First-principles data

According to HSE06-D3(BJ)//r2SCAN+rVV10, the reaction O-Al(iBu)2* + H → O-Al(iBu)* + isobutane (ligand's removal by a hydrogen atom; following O-H* + Al(iBu)3 → O-Al(iBu)2* + isobutane; the grafted Al is bonded to one O and one OH of the surface) on α-cristobalite SiO2(101) surface with 4.9 single silanol groups/nm² (periodic cell with a 1.63 nm² cross section) has an E_LUMO of the reacted slab vs. vacuum (any gas-phase product removed) of -2.11 eV.